DFT results

formula; space group; functional; net spin moment [μ_B/atom]
Mn2Ga3; I4/mmm; r2SCAN; 0.0